At the HSE06-D3(BJ)//r2SCAN+rVV10 with a CCSD(T) cluster correction level, the etch step (*O)4Si + HF(g) + NH3(g) → (*O)3SiF + *OH + NH3(g) (HF breaking the Si-O back bond, with NH3 as the proton's relay) on bare α-quartz SiO2(0001), closed by siloxane bridges (1.44 nm² cell) (remark: not checked against measurements) shows a co-adsorption energy of the two reactant molecules (negative if bound) of -0.83 eV.